When Be4 Hg1 S3 Se2 (Imm2) is calculated with DFT (r2SCAN), the CBM effective mass is 0.41 m_0.
We ran DFT (PBEsol) on PbZn5Se2Te4 (P3m1) and found that its mean atomic volume is 28.2 Å^3/atom.
When Ca1 O3 W1 (Imma) is calculated with RPA@r²SCAN (remark: doubtful: it includes the strain energy of another functional's geometry), the formation energy is -2.43 eV/atom.
When Cu4 Mo1 Ti5 (P4/mmm) is calculated with DFT (r2SCAN), the net spin moment is 0.33 μB per atom.
We ran DFT (r2SCAN) on B2 CsBr and found that its mean atomic volume is 40.5 Å^3/atom.
We ran DFT (r2SCAN) on Ca2 Mo1 O6 Ru1 (C2/m) and found that its formation energy is -2.33 eV/atom.
When Br3 Cs3 Mo1 O3 (R3) is calculated with AM05 (remark: doubtful), the mh* (harmonic average over directions) is 1.737 m_0.
When Bi2In2Se3Te3 (R3m) is calculated with rev-vdW-DF2 (remark: doubtful: the gap is so narrow that the bands may be inverted), the CBM effective mass is 0.19 m_0.
When As1 In3 N2 (I-4m2) is calculated with DFT (r2SCAN), the elastic Debye temperature θD is 281.9 K.
When Ru3CuCo3 (R3m) is calculated with DFT (PBEsol), the net spin moment is 0.49 μB per atom.
We ran DFT (PBEsol) on Na1 O2 Tb1 (R-3m) and found that its a is 3.409 Å, its c lattice constant is 16.55 Å, its mass density is 6.400 g/cm3 and its mean distance to the closest neighbouring atom is 2.351 Å.
When Cs4 Ni1 O4 (C2/m) is calculated with DFT (PBEsol), the formation energy is -1.11 eV/atom.